DFT results

Crystal & Symmetry & System & Method & Electron affinity [eV] \\
\hline
orthorhombic AlIn2P2Sb & Imm2 & (010) slab, 4.2 Å film & DFT (PBE) & 3.55 \\
monoclinic Al5PAs3Sb & Cm & (010) slab, 8.1 Å film & DFT (PBEsol) & 4.30 \\